First-principles data

formula & space group & method & theoretical onset above band gap [eV] & onset of direct absorption at 10 per μm [eV] & direct absorption at 589 nm [per μm] & efficiency of an ideal solar cell 0.5 μm thick by direct absorption [%] \\
\hline
LiBiZnO4 & Imma & r2SCAN shifted to the HSE06 gap & 1.22 & 3.70 & 0.039 & 5.0 \\